DFT results

Compound  System  Theory  Remark  Energy of solution of Nb from monoclinic NbON, releasing monoclinic ZrO$_2$ [eV per Nb]
unsupported (001) nanosheet comprising 6 cationic layers of orthorhombic Pca21-ZrO$_2$  polar c axis, 1 × 2 in-plane cell, 2 OH⁻/H⁺ pairs (OH⁻ added to the positive face, H⁺ to the negative face), Nb_Zr and N_O co-doping at 1 and 1 per 53 Å² cell, dopants in the middle layers  one-shot HSE06 on r2SCAN+rVV10 orbitals and geometries  not checked against measurements  0.526